First-principles data

| Formula | Space group | System | Theory | HSE06 adsorption energy of CO [eV] |
|---|---|---|---|---|
| (001)-oriented PbCu2O2 surface | C2/c | - | the study of adsorption in HSE06 (starting from r2SCAN's structures) | -0.23 |
| NbMo | Cmmm | (010) surface | the study of adsorption in HSE06 (starting from r2SCAN's structures) | -2.318 |
| Sn5Se6 | R-3m | (0001) surface, slab: large | the study of adsorption in HSE06 (starting from r2SCAN+rVV10's structures) | -0.01 |
| (10-10)-oriented ordered AgIn0.5Ga0.5O2 surface | P-3m1 | - | the study of adsorption in HSE06 (starting from r2SCAN's structures) | -0.31 |
| (010)-oriented Cs3GeTe3 surface | C2/c | - | the study of adsorption in HSE06 (starting from r2SCAN+rVV10's structures) | -0.14 |
| (110)-oriented ScZrOs2 surface | Fm-3m | - | the study of adsorption in HSE06 (starting from r2SCAN's structures) | -3.028 |
| (110)-oriented AgCd2InS4 surface | Pmn21 | slab: large | the study of adsorption in HSE06 (starting from r2SCAN's structures) | -0.21 |